Computed values

a-In-Zn-O (cation ratio In:Zn = 2:1), O vacancy (charge +1; the missing O was bonded to 3 In; nearest metals In at 1.8 Å, In at 2.3 Å, In at 3.4 Å, In at 3.6 Å and In at 3.7 Å)
functional: r2SCAN
remark: not checked against measurements; a learned potential made the glass; it may ionize in a larger cell; this form is never the stable one in HSE06
standard deviation σ of the entire In, Ga and H hyperfine pattern in ESR: 367.2 mT
square root of the second central moment of the full EPR spectrum due to In, Ga and H hyperfine interactions without the nucleus contributing most: 69.7 mT
fractional spin participation ratio in a supercell of approximately 170 atoms: 0.055

amorphous 3:1:2 indium-gallium-zinc oxide, O vacancy holding one H (charge 0; as H on metal; the missing O was bonded to 3 In and 1 Ga; nearest metals In at 2.0 Å, Ga at 2.1 Å, In at 2.2 Å, In at 2.3 Å and Zn at 3.2 Å)
functional: r2SCAN
remark: not checked against measurements; a learned potential made the glass; it may ionize in a larger cell; this form is never the stable one in HSE06
standard deviation σ of the entire In, Ga and H hyperfine pattern in ESR: 310.0 mT
square root of the second central moment of the full EPR spectrum due to In, Ga and H hyperfine interactions without the nucleus contributing most: 200.7 mT
fractional spin participation ratio in a supercell of approximately 170 atoms: 0.061

amorphous InGaZnO4 of low density (4.75 g/cm³), O vacancy (charge +1; the missing O was bonded to 1 In and 2 Ga; nearest metals In at 1.8 Å, Ga at 1.8 Å, Ga at 2.8 Å, Ga at 3.2 Å and Zn at 3.6 Å)
functional: HSE06 on r²SCAN geometries
remark: not checked against measurements; a learned potential made the glass; this form is never the stable one in HSE06
standard deviation σ of the entire In, Ga and H hyperfine pattern in ESR: 161.8 mT
square root of the second central moment of the full EPR spectrum due to In, Ga and H hyperfine interactions without the nucleus contributing most: 54.7 mT
fractional spin participation ratio in a supercell of approximately 170 atoms: 0.045

a-In-Ga-O (cation ratio In:Ga = 1:5), O vacancy (charge +1; the missing O was bonded to 1 In and 2 Ga; nearest metals Ga at 2.1 Å, In at 2.1 Å, Ga at 2.6 Å, Ga at 2.9 Å and Ga at 3.4 Å)
functional: r2SCAN
remark: not checked against measurements; a learned potential made the glass; it may ionize in a larger cell; this form is never the stable one in HSE06
standard deviation σ of the entire In, Ga and H hyperfine pattern in ESR: 292.8 mT
square root of the second central moment of the full EPR spectrum due to In, Ga and H hyperfine interactions without the nucleus contributing most: 36.8 mT
fractional spin participation ratio in a supercell of approximately 180 atoms: 0.078

amorphous In-Ga-Zn oxide (In:Ga:Zn = 5:1:6), interstitial H (charge 0; as H on metal; nearest metals Zn at 1.7 Å, Zn at 1.8 Å, Ga at 2.9 Å, In at 3.0 Å and Zn at 3.1 Å)
functional: HSE06 on r²SCAN geometries
remark: not checked against measurements; a learned potential made the glass; the structure isn't a minimum in HSE06; this form is never the stable one in HSE06
standard deviation σ of the entire In, Ga and H hyperfine pattern in ESR: 16.2 mT
square root of the second central moment of the full EPR spectrum due to In, Ga and H hyperfine interactions without the nucleus contributing most: 10.2 mT
fractional spin participation ratio in a supercell of approximately 160 atoms: 0.056

a-Ga-Zn-O (cation ratio Ga:Zn = 1:1), O vacancy (charge +1; the missing O was bonded to 2 Ga and 2 Zn; nearest metals Zn at 1.9 Å, Ga at 2.0 Å, Ga at 2.5 Å, Zn at 2.6 Å and Zn at 3.1 Å)
functional: HSE06 on r²SCAN geometries
remark: not checked against measurements; a learned potential made the glass; this form is never the stable one in HSE06
standard deviation σ of the entire In, Ga and H hyperfine pattern in ESR: 33.7 mT
square root of the second central moment of the full EPR spectrum due to In, Ga and H hyperfine interactions without the nucleus contributing most: 3.3 mT
fractional spin participation ratio in a supercell of approximately 160 atoms: 0.046

amorphous In-Ga-Zn oxide (In:Ga:Zn = 2:3:1), O vacancy (charge +1; the missing O was bonded to 2 In, 1 Ga and 1 Zn; nearest metals Zn at 1.6 Å, In at 1.9 Å, In at 2.4 Å, Ga at 2.6 Å and Ga at 3.7 Å)
functional: r2SCAN
remark: not checked against measurements; a learned potential made the glass; it may ionize in a larger cell; this form is never the stable one in HSE06
standard deviation σ of the entire In, Ga and H hyperfine pattern in ESR: 555.3 mT
square root of the second central moment of the full EPR spectrum due to In, Ga and H hyperfine interactions without the nucleus contributing most: 20.6 mT
fractional spin participation ratio in a supercell of approximately 170 atoms: 0.038

am-Ga₂O₃, O vacancy (charge +1; the missing O was bonded to 3 Ga; nearest metals Ga at 1.9 Å, Ga at 2.2 Å, Ga at 2.6 Å, Ga at 2.7 Å and Ga at 2.9 Å)
functional: r2SCAN
remark: not checked against measurements; a learned potential made the glass; this form is never the stable one in HSE06
standard deviation σ of the entire In, Ga and H hyperfine pattern in ESR: 118.0 mT
square root of the second central moment of the full EPR spectrum due to In, Ga and H hyperfine interactions without the nucleus contributing most: 7.5 mT
fractional spin participation ratio in a supercell of approximately 180 atoms: 0.026